Computed values

With r²SCAN, we obtain for Zr2TiAg3 [P4/mmm] (on the lattice of Zr2TiZn3) a total magnetic moment per atom of 0.5 μ_B/atom. With r²SCAN, we obtain for FeIr3Pd3 [Cm] (remark: not the ground state) a total magnetic moment per atom of 0.6 μ_B/atom. With GGA-PBEsol, we obtain for FeRhPt4 [Amm2] a total magnetic moment per atom of 0.8 μ_B/atom. Calculations on BaFeS2O8 [P-3m1] (uniaxial ε_[0001] = +1.5%, ε_⊥ = 0) with GGA-PBEsol yield a total magnetic moment per atom of 0.3 μ_B/atom. With GGA-PBEsol, we obtain for Cu2GaFeO4 [P-6m2] (+2.25% shear strain between [1-100] and [0001]) a total magnetic moment per atom of 0.1 μ_B/atom. With GGA-PBEsol, we obtain for K2LiMnH6 [P-3m1] a total magnetic moment per atom of 0.2 μ_B/atom. In experiments on unstrained MnB (Pnma), the saturation moment per atom is 0.96 μB (extrapolated to 0 K). Calculations on FeB-type MnB [Pnma] (+1.5% biaxial strain in the (010) plane) with SCAN yield a total magnetic moment per atom of 1.1 μ_B/atom. Calculations on Co2Cu [P2/m] with GGA-PBEsol yield a total magnetic moment per atom of 1.1 μ_B/atom. With r²SCAN, we obtain for CrTi2SiC4 [P3m1] a total magnetic moment per atom of 0.2 μ_B/atom. Calculations on Cu2MnSiSSe3 [Cm] with mBJ yield a total magnetic moment per atom of 0.6 μ_B/atom. Calculations on Mn2Fe3Pt3 [R-3m] with GGA-PBEsol (remark: not the ground state) yield a total magnetic moment per atom of 2.0 μ_B/atom. With mBJ, we obtain for CuMnO2 [P-1] (uniaxial ε_[100] = +2%, ε_⊥ = 0) a total magnetic moment per atom of 0.0 μ_B/atom. Calculations on Rb2NaMnH6 [P-3m1] with HSE yield a total magnetic moment per atom of 0.2 μ_B/atom. With OFR2, we obtain for Ba2Fe2OSe2H2 [I4/mmm] a total magnetic moment per atom of 0.9 μ_B/atom. Calculations on Co2PtIr2Al3 [Pmm2] with GGA-PBEsol yield a total magnetic moment per atom of 0.2 μ_B/atom. Calculations on Pd9Ni2Se [P4/mmm] with GGA-PBEsol (remark: doubtful) yield a total magnetic moment per atom of 0.3 μ_B/atom.